Cd7BeS6Se2 (P3m1, no. 156), +1% biaxial strain in the (11-20) plane
functional: PBEsol
volume per atom: 24 Å³/atom

K2TeO2F4 (I4/m, no. 87)
functional: SevenNet-l3i5 (machine-learned potential)
B0: 13 GPa